* MgRu2O6 (P-31m): DFT-r2SCAN conduction-band density-of-states effective mass 3.6 m_0, conduction band effective density of states Nc at 300 K 1.7e+20 cm^-3, spacing of the two lowest conduction bands in the spin channel of the CBM 0.01 eV, mh 2.4 m_0, effective hole mass for density of states calculations 6.8 m_0, hole effective density of states (Nv) at 300 K 4.4e+20 cm^-3
* GdHTe (P-6m2): DFT-r2SCAN conduction-band density-of-states effective mass 5.5 m_0, conduction band effective density of states Nc at 300 K 3.2e+20 cm^-3, spacing of the two lowest conduction bands in the spin channel of the CBM 0.07 eV, mh 0.34 m_0, effective hole mass for density of states calculations 0.44 m_0, hole effective density of states (Nv) at 300 K 7.3e+18 cm^-3
* Rb2Cu2ThS4 (rubidium copper thorium sulfide) (C2/m, monoclinic): DFT-r2SCAN conduction-band density-of-states effective mass 1.8 m_0, conduction band effective density of states Nc at 300 K 6.2e+19 cm^-3, splitting between the lowest and second-lowest conduction bands 0.87 eV, mh 1.3 m_0, effective hole mass for density of states calculations 3.5 m_0, hole effective density of states (Nv) at 300 K 1.6e+20 cm^-3
* Ca8N4S (F-43m, cubic): DFT-r2SCAN conduction-band density-of-states effective mass 4.0 m_0, conduction band effective density of states Nc at 300 K 2e+20 cm^-3, splitting between the lowest and second-lowest conduction bands 0.47 eV, mh 2.6 m_0, effective hole mass for density of states calculations 9.0 m_0, hole effective density of states (Nv) at 300 K 6.8e+20 cm^-3
* C38H32Cl4Si2 (P-1, triclinic): r²SCAN+rVV10 conduction-band density-of-states effective mass 2.1 m_0, conduction band effective density of states Nc at 300 K 7.8e+19 cm^-3, splitting between the lowest and second-lowest conduction bands 0.56 eV, mh 2.1 m_0, effective hole mass for density of states calculations 4.9 m_0, hole effective density of states (Nv) at 300 K 2.7e+20 cm^-3
* SrZn2(AsO4)2 (P21/c, monoclinic): DFT-r2SCAN conduction-band density-of-states effective mass 0.43 m_0, conduction band effective density of states Nc at 300 K 7.2e+18 cm^-3, splitting between the lowest and second-lowest conduction bands 1.59 eV, mh 15 m_0, effective hole mass for density of states calculations 15 m_0, hole effective density of states (Nv) at 300 K 1.5e+21 cm^-3
* Zn2Co3O8 (zinc cobalt oxide) (P63mc, hexagonal): r²SCAN+U conduction-band density-of-states effective mass 19 m_0, conduction band effective density of states Nc at 300 K 2.1e+21 cm^-3, spacing of the two lowest conduction bands in the spin channel of the CBM 0.00 eV, mh 9.6 m_0, effective hole mass for density of states calculations 9.8 m_0, hole effective density of states (Nv) at 300 K 7.7e+20 cm^-3
* Cs2Sr(SeO3)2 (R-3m, rhombohedral): DFT-r2SCAN conduction-band density-of-states effective mass 6.6 m_0, conduction band effective density of states Nc at 300 K 4.2e+20 cm^-3, splitting between the lowest and second-lowest conduction bands 0.22 eV, mh 4.8 m_0, effective hole mass for density of states calculations 14 m_0, hole effective density of states (Nv) at 300 K 1.3e+21 cm^-3
* RbTlCaCl6 (rubidium thallium calcium chloride) (P312, trigonal): r²SCAN+rVV10 conduction-band density-of-states effective mass 1.0 m_0, conduction band effective density of states Nc at 300 K 2.6e+19 cm^-3, splitting between the lowest and second-lowest conduction bands 4.02 eV, mh 14 m_0, effective hole mass for density of states calculations 20 m_0, hole effective density of states (Nv) at 300 K 2.3e+21 cm^-3
* K3TiO3(NH2) (P-1, triclinic): DFT-r2SCAN conduction-band density-of-states effective mass 0.56 m_0, conduction band effective density of states Nc at 300 K 1.1e+19 cm^-3, splitting between the lowest and second-lowest conduction bands 0.78 eV, mh 44 m_0, effective hole mass for density of states calculations 27 m_0, hole effective density of states (Nv) at 300 K 3.6e+21 cm^-3
* Ba2CrCl6 (P21/c): r²SCAN+U+rVV10 conduction-band density-of-states effective mass 7.9 m_0, conduction band effective density of states Nc at 300 K 5.6e+20 cm^-3, spacing of the two lowest conduction bands in the spin channel of the CBM 0.00 eV, spin splitting between the conduction band edges 1.63 eV, mh 34 m_0, effective hole mass for density of states calculations 8.3 m_0
* CoAsS (Pca21): DFT-r2SCAN conduction-band density-of-states effective mass 4.6 m_0, conduction band effective density of states Nc at 300 K 2.4e+20 cm^-3, splitting between the lowest and second-lowest conduction bands 0.02 eV, mh 0.63 m_0, effective hole mass for density of states calculations 2.4 m_0, hole effective density of states (Nv) at 300 K 9.2e+19 cm^-3
* C12H8CdN2O3S2 (P-1, triclinic): r²SCAN+rVV10 conduction-band density-of-states effective mass 4.6 m_0, conduction band effective density of states Nc at 300 K 2.5e+20 cm^-3, splitting between the lowest and second-lowest conduction bands 0.07 eV, mh 14 m_0, effective hole mass for density of states calculations 11 m_0, hole effective density of states (Nv) at 300 K 8.8e+20 cm^-3
* Ca3EuN2I2 (Pm, monoclinic): DFT-r2SCAN conduction-band density-of-states effective mass 0.77 m_0, conduction band effective density of states Nc at 300 K 1.7e+19 cm^-3, spacing of the two lowest conduction bands in the spin channel of the CBM 0.01 eV, spin splitting between the conduction band edges 0.19 eV, mh 49 m_0, effective hole mass for density of states calculations 18 m_0
* Ra2PbThO6 (radium lead thorium oxide) (R-3, rhombohedral): DFT-r2SCAN conduction-band density-of-states effective mass 1.1 m_0, conduction band effective density of states Nc at 300 K 2.9e+19 cm^-3, splitting between the lowest and second-lowest conduction bands 2.49 eV, mh 1.0 m_0, effective hole mass for density of states calculations 7.0 m_0, hole effective density of states (Nv) at 300 K 4.7e+20 cm^-3
* C11H14N2O4 (P-1, triclinic): r²SCAN+rVV10 conduction-band density-of-states effective mass 18 m_0, conduction band effective density of states Nc at 300 K 1.9e+21 cm^-3, splitting between the lowest and second-lowest conduction bands 0.01 eV, mh 9.5 m_0, effective hole mass for density of states calculations 9.1 m_0, hole effective density of states (Nv) at 300 K 6.9e+20 cm^-3